reaction of H3PO4 with Si(OH)3–OSiH3 (model compound for SiO2) that cleaves the Si–O linkage in aqueous solution, 4 additional explicit water molecules, 1 M etchant, associative pathway, not the lowest path found / r2SCAN-D4/SMD//B3LYP-D4 (remark: this method missed its lab check) / free energy of activation ΔG_act (25 °C, max. rise from reactants or any prior minimum) 72.6 kJ mol⁻¹
cleavage of the Ti–O bond by aqueous HF2⁻ in the Ti(OH)F2-OTi(OH)3 cluster model of TiO2, alternative path (not the lowest found) with the incoming ligand adding to the metal first, 3 extra explicit waters, 1 M etchant / PBE0-D3(BJ)/SMD//B3LYP-D4 (remark: this method missed its lab check; the metal has fewer neighbors than in many solids, so may react far more easily than its film; the metal may hold too few waters; ωB97M-V's barriers on metals are below measured ones; forms with a further bridge, which can be much lower, were left out) / free energy of activation ΔG_act (25 °C, max. rise from reactants or any prior minimum) 58.2 kJ mol⁻¹
Si–Si cleavage through NH3-assisted water attack on SiF3-SiH3 (a molecular model of silicon) in aqueous solution, 3 additional explicit H₂O, etchant at 1 mol L⁻¹, associative reaction path / LC-ωPBE-D3(BJ)/SMD//B3LYP-D4 (remark: this method missed its lab check) / free energy of activation ΔG_act (25 °C, max. rise from reactants or any prior minimum) 91.1 kJ mol⁻¹ / log10 of the Eyring rate constant per bond (s⁻¹) at 25 °C and 1 M etchant -3.2
Ge–H bond of GeH2(GeH3)–H, a germanium cluster model, cleaved by OH⁻ with N(CH3)4⁺ in water, +3 explicit H2O, [preassociated etchant] = 1 M, direct path, no adduct, not the lowest found / ωB97M-V/SMD//B3LYP-D4 (remark: this method missed its lab check; ωB97M-V's barriers for Ge and SiGe are far above those from measured etch rates) / free energy of activation ΔG_act (25 °C, max. rise from reactants or any prior minimum) 126.0 kJ mol⁻¹
cleavage of the Si–Si bond in the Si cluster model SiH(SiH3)2-SiH3 by aqueous HF2⁻, with 1 additional explicit H₂O, etchant 1 mol/L, alternative associative mechanism, not the lowest-barrier path found / ωB97M-V/C-PCM//B3LYP-D4 (remark: this method missed its lab check; with so few waters the barrier may be far off) / free energy of activation ΔG_act (25 °C, max. rise from reactants or any prior minimum) 119.3 kJ mol⁻¹
Si-N cleavage reaction in the SiN_x wet etch by aqueous H3PO4 (model cluster Si(NH2)3-NH2), 2 additional explicit H₂O, etchant at 1 mol L⁻¹, associative reaction path / LC-ωPBE-D3(BJ)/SMD//B3LYP-D4 (remark: this method missed its lab check; ωB97M-V's Si-N barriers are far below those from measured etch rates) / free energy of activation ΔG_act (25 °C, max. rise from reactants or any prior minimum) 52.5 kJ mol⁻¹ / log10 of the Eyring rate constant per bond (s⁻¹) at 25 °C and 1 M etchant 3.6
aqueous cleavage of the Si-H bond of Si-H at a corner of a ten-atom cage cut from silicon and capped with H, as on a (111) face (a cluster model of silicon) by HF with H3O⁺, 3 extra explicit H2O, [preassociated etchant] = 1 M, direct route, no adduct / ωB97M-V/SMD//B3LYP-D4 (remark: this method missed its lab check) / free energy of activation ΔG_act (25 °C, max. rise from reactants or any prior minimum) 143.0 kJ mol⁻¹ / log10 of the per-bond transition state theory rate in s⁻¹ at 25 °C with 1 M preformed etchant complex -12.3
rupture of the silicon–oxygen bond of the low-k organosilicate model compound Si(CH3)(OH)2-OSiH3 by the HF2⁻ anion in an aqueous medium, 4 additional explicit water molecules, 1 M etchant, associative pathway, not the lowest path found / r2SCAN-D4/SMD//B3LYP-D4 (remark: this method missed its lab check) / free energy of activation ΔG_act (25 °C, max. rise from reactants or any prior minimum) 49.8 kJ mol⁻¹
cleavage of the Si–Si bond in the Si cluster model Si(OH)3-SiH2F by aqueous OH⁻, 3 additional explicit H₂O, etchant at 1 mol L⁻¹, associative reaction path / PBE0-D3(BJ)/SMD//B3LYP-D4 (remark: this method missed its lab check) / free energy of activation ΔG_act (25 °C, max. rise from reactants or any prior minimum) 53.4 kJ mol⁻¹ / log10 of the Eyring rate constant per bond (s⁻¹) at 25 °C and 1 M etchant 3.4
oxidation of the Si–C bond in Si(OH)2F-CH3 (a cluster model of a low-k organosilicate dielectric) by aqueous H2O2, 3 more waters included explicitly, 1 mol dm⁻³ etchant, oxidation proceeds stepwise / DLPNO-CCSD(T)/CBS//B3LYP-D4 plus ωB97M-V/SMD solvation (remark: this method missed its lab check) / free energy of activation ΔG_act (25 °C, max. rise from reactants or any prior minimum) 158.8 kJ mol⁻¹ / log10 of the Eyring rate constant per bond (s⁻¹) at 25 °C and 1 M etchant -15.0
the aqueous cleavage of the Si-O bond of SiF3-OSn(OH)3 (a cluster model of a silicate of Sn) by water, 3 further explicit waters, in pure water, associative path / r2SCAN-D4/SMD//B3LYP-D4 (remark: this method missed its lab check; the metal has fewer neighbors than in many solids, so may react far more easily than its film; the metal may hold too few waters; forms with a further bridge, which can be much lower, were left out) / free energy of activation ΔG_act (25 °C, max. rise from reactants or any prior minimum) 33.4 kJ mol⁻¹ / log10(k_Eyring/s⁻¹) per bond at 25 °C in pure water 6.9
aqueous Ge(OH)3-OGe(OH)3 + F⁻ reaction (Ge–O cleavage, GeO2 cluster model), 6 additional explicit H₂O, etchant at 1 mol L⁻¹, associative reaction path / r2SCAN-D4/SMD//B3LYP-D4 (remark: this method missed its lab check) / free energy of activation ΔG_act (25 °C, max. rise from reactants or any prior minimum) 48.1 kJ mol⁻¹ / log10 of the Eyring rate constant per bond (s⁻¹) at 25 °C and 1 M etchant 4.4
OH⁻-induced Si–Si bond breaking in water at a SiH-Si vertex of the H-passivated Si10 cage mimicking Si(111), 3 additional explicit H₂O, etchant at 1 mol L⁻¹, associative reaction path / ωB97M-V/SMD//B3LYP-D4 (remark: this method missed its lab check) / free energy of activation ΔG_act (25 °C, max. rise from reactants or any prior minimum) 56.9 kJ mol⁻¹ / log10 of the Eyring rate constant per bond (s⁻¹) at 25 °C and 1 M etchant 2.8 / per-bond log_10(k_TST/L mol⁻¹ s⁻¹) at 25 °C in the dilute limit 2.8
aqueous-phase H3PO4-mediated hydrolysis of the Si–N linkage in hydrogen-rich nitride or polysilazane modeled as the SiH2(NH2)-NHSiH3 cluster, 3 additional explicit water molecules, 1 M etchant, associative pathway, not the lowest path found / PBE0-D3(BJ)/SMD//B3LYP-D4 (remark: this method missed its lab check; rough, as a constrained structure stands in for a saddle; ωB97M-V's Si-N barriers are far below those from measured etch rates) / free energy of activation ΔG_act (25 °C, max. rise from reactants or any prior minimum) 31.6 kJ mol⁻¹
acidic Hf–O hydrolysis (cluster: HfF3-OHf(OH)3, model for: HfO2, etchant: aq. H3O⁺), hydrolysis reaction, 3 additional explicit waters, etchant concentration 1 mol/L / ωB97M-V/SMD//B3LYP-D4 (remark: this method missed its lab check; the metal has fewer neighbors than in many solids, so may react far more easily than its film; the metal may hold too few waters; ωB97M-V's barriers on metals are below measured ones; forms with a further bridge, which can be much lower, were left out) / free energy of activation ΔG_act (25 °C, max. rise from reactants or any prior minimum) 72.0 kJ mol⁻¹ / log10 of the Eyring rate constant per bond (s⁻¹) at 25 °C and 1 M etchant 0.2
Si–Si bond breaking in SiH3–SiH3 by the F⁻ ion in aqueous medium, a molecular cluster model of silicon, associative path, 1 extra explicit water, 1 M etchant / ωB97M-V/SMD//B3LYP-D4 (remark: this method missed its lab check; rough, as its top isn't a saddle; with so few waters the barrier may be far off) / free energy of activation ΔG_act (25 °C, max. rise from reactants or any prior minimum) 45.3 kJ mol⁻¹ / log10 of the Eyring rate constant per bond (s⁻¹) at 25 °C and 1 M etchant 4.9 / per-bond log_10(k_TST/L mol⁻¹ s⁻¹) at 25 °C in the dilute limit 4.9